Calculated properties

HSE06 at r2SCAN's lattice run on beta-Ga2O3 in C2/m, C on O's site next to Sn on Ga's site, charge -1, at a 4-fold site of O and a 6-fold site of Ga, C1 symmetry finished: interatomic distance d_C–Ga from the defect C, averaged over 2 adjacent Ga atoms = 1.903 Å